Calculated properties

[DFT (r2SCAN)] Ni₄GeSi₃ [#11]: mass per unit volume = 6.64 g/cc, energy relative to competing phases = 23 meV atom⁻¹, cohesive energy per atom = 4.97 eV per atom, density of states at the Fermi energy = 0.26 per eV per atom
[DFT (r2SCAN)] Fe11Co7Al2 [P4/mmm]: mass per unit volume = 7.81 g/cc, energy relative to competing phases = 16 meV atom⁻¹, cohesive energy per atom = 4.80 eV per atom, density of states at the Fermi energy = 0.35 per eV per atom
[DFT (r2SCAN)] Sc₃P [#62]: mass per unit volume = 3.34 g/cc, energy relative to competing phases = -2 meV atom⁻¹, cohesive energy per atom = 4.76 eV per atom, density of states at the Fermi energy = 0.53 per eV per atom
[r2SCAN+rVV10] InGaTeO₆ [#102]: mass per unit volume = 6.69 g/cc, energy relative to competing phases = 37 meV atom⁻¹, cohesive energy per atom = 4.47 eV per atom
[DFT (r2SCAN)] ZrTa₃Re₄ [#123]: mass per unit volume = 17.30 g/cc, energy relative to competing phases = 29 meV atom⁻¹, density of states at the Fermi energy = 0.54 per eV per atom
[DFT (r2SCAN)] tungsten carbide [#160]: mass per unit volume = 15.62 g/cc, cohesive energy per atom = 7.84 eV per atom, density of states at the Fermi energy = 0.242 per eV per atom [measured: WC (P-6m2): density 15.8 g/cm³ (ceramic, sintered), cohesive energy 376 kcal/mol]
[DFT (r2SCAN)] Y₂Pa₃C₇ [#139]: mass per unit volume = 8.54 g/cc, energy relative to competing phases = 38 meV atom⁻¹, cohesive energy per atom = 7.18 eV per atom, density of states at the Fermi energy = 0.47 per eV per atom
[DFT (r2SCAN)] BeGa5SiBAs8 [P-42m]: mass per unit volume = 5.05 g/cc, energy relative to competing phases = 64 meV atom⁻¹, cohesive energy per atom = 3.55 eV per atom
[DFT (r2SCAN)] SrCaMn₂O₆ [#11]: mass per unit volume = 5.22 g/cc, energy relative to competing phases = 38 meV atom⁻¹, cohesive energy per atom = 5.33 eV per atom
[DFT (r2SCAN)] SrLa₅Ga₅HfO₁₈ [#143]: mass per unit volume = 7.30 g/cc, energy relative to competing phases = 15 meV atom⁻¹, cohesive energy per atom = 6.17 eV per atom
[DFT (r2SCAN)] calcium orthostannate [#55]: mass per unit volume = 4.79 g/cc, energy relative to competing phases = -26 meV atom⁻¹, cohesive energy per atom = 5.42 eV per atom
[DFT (r2SCAN)] zirconium nitride [#194]: mass per unit volume = 7.23 g/cc, energy relative to competing phases = -92 meV atom⁻¹, cohesive energy per atom = 7.19 eV per atom, density of states at the Fermi energy = 0.10 per eV per atom [measured: ZrN (Fm-3m): density 7.32 g/cm³ (theoretical density); ZrN (NaCl type, Fm-3m): cohesive energy 7.48 eV per atom]
[r2SCAN+U] LiFeSi₂O₆ [#78]: mass per unit volume = 2.61 g/cc, energy relative to competing phases = 51 meV atom⁻¹
[DFT (r2SCAN)] ThNi₂RuBe₂ [#65]: mass per unit volume = 9.74 g/cc, energy relative to competing phases = 19 meV atom⁻¹, cohesive energy per atom = 5.33 eV per atom, density of states at the Fermi energy = 0.45 per eV per atom
[DFT (r2SCAN)] Ca₄Ag₄Bi₂O₉ [#147], nonmagnetic calculation: mass per unit volume = 6.31 g/cc, cohesive energy per atom = 4.32 eV per atom, density of states at the Fermi energy = 0.106 per eV per atom
[DFT (r2SCAN)] Hf₆ZnAl₂ [#139]: mass per unit volume = 11.02 g/cc, energy relative to competing phases = 48 meV atom⁻¹, cohesive energy per atom = 5.45 eV per atom, density of states at the Fermi energy = 0.54 per eV per atom
[DFT (r2SCAN)] Mn4Fe10AlB4 [P-4m2]: mass per unit volume = 7.11 g/cc, energy relative to competing phases = 37 meV atom⁻¹, cohesive energy per atom = 4.83 eV per atom, density of states at the Fermi energy = 0.48 per eV per atom
[DFT (r2SCAN)] hexagonal tungsten(VI) oxide [#191]: mass per unit volume = 6.45 g/cc, energy relative to competing phases = 48 meV atom⁻¹, cohesive energy per atom = 6.39 eV per atom [measured: WO3 (P21/c): density 7.16 g/cm³, cohesive energy 2439.8 kJ/mol (atomisation enthalpy at 298 K)]
[DFT (r2SCAN)] Nb3SnP2 [P-6m2]: mass per unit volume = 7.29 g/cc, energy relative to competing phases = 109 meV atom⁻¹, cohesive energy per atom = 5.62 eV per atom, density of states at the Fermi energy = 0.47 per eV per atom
[DFT (r2SCAN)] Na₇CuTe₂O₁₀ [#2]: mass per unit volume = 4.34 g/cc, energy relative to competing phases = 44 meV atom⁻¹, cohesive energy per atom = 3.79 eV per atom
[DFT (r2SCAN)] delta′-niobium nitride: mass per unit volume = 8.33 g/cc, energy relative to competing phases = 27 meV atom⁻¹, cohesive energy per atom = 6.92 eV per atom, density of states at the Fermi energy = 0.17 per eV per atom [measured: NbN (NaCl type, Fm-3m): cohesive energy 7.49 eV per atom; NbN (phase not stated): density 8470 kg/m³]
[DFT (r2SCAN)] Y₂B₂O [#166]: mass per unit volume = 5.57 g/cc, energy relative to competing phases = -1 meV atom⁻¹, cohesive energy per atom = 6.36 eV per atom, density of states at the Fermi energy = 0.28 per eV per atom
[DFT (r2SCAN)] BiGaGe6O16 [P-1]: mass per unit volume = 6.79 g/cc, cohesive energy per atom = 4.76 eV per atom
[DFT (r2SCAN)] Ga₄Ti₇O₂₀ [#12]: mass per unit volume = 4.68 g/cc, energy relative to competing phases = 11 meV atom⁻¹, cohesive energy per atom = 6.17 eV per atom
[DFT (r2SCAN)] CoNiSi4 [R-3m]: mass per unit volume = 5.03 g/cc, energy relative to competing phases = -25 meV atom⁻¹, cohesive energy per atom = 5.10 eV per atom, density of states at the Fermi energy = 0.17 per eV per atom
[DFT (r2SCAN)] LaRuSiF [P4/nmm]: mass per unit volume = 6.68 g/cc, energy relative to competing phases = 31 meV atom⁻¹, cohesive energy per atom = 6.02 eV per atom, density of states at the Fermi energy = 0.33 per eV per atom
[DFT (r2SCAN)] W₃RuB₂ [#42]: mass per unit volume = 15.66 g/cc, cohesive energy per atom = 7.34 eV per atom, density of states at the Fermi energy = 0.685 per eV per atom
[DFT (r2SCAN)] Zr3Al [Pm-3m]: mass per unit volume = 5.95 g/cc, energy relative to competing phases = -11 meV atom⁻¹, cohesive energy per atom = 5.48 eV per atom, density of states at the Fermi energy = 0.68 per eV per atom [measured: density 5.971 g/cm³ (X-ray density)]
[DFT (PBEsol)] Ta8CoSi3 [P422]: mass per unit volume = 14.04 g/cc, energy relative to competing phases = -11 meV atom⁻¹, density of states at the Fermi energy = 0.87 per eV per atom
[DFT (r2SCAN)] Ta2C [Fd-3m], no spin: mass per unit volume = 14.92 g/cc, cohesive energy per atom = 8.35 eV per atom, density of states at the Fermi energy = 1.046 per eV per atom [measured: Ta2C (hexagonal): density 15 g/cm³ (theoretical (fully dense)), cohesive energy 8.58 eV per atom (atomization energy from thermochemical data at 298 K)]
[DFT (r2SCAN)] Ca2NH [Fd-3m]: mass per unit volume = 2.48 g/cc, energy relative to competing phases = -44 meV atom⁻¹, cohesive energy per atom = 3.77 eV per atom
[DFT (r2SCAN)] Ta₂N₃F [#12]: mass per unit volume = 8.46 g/cc, energy relative to competing phases = 26 meV atom⁻¹, cohesive energy per atom = 6.88 eV per atom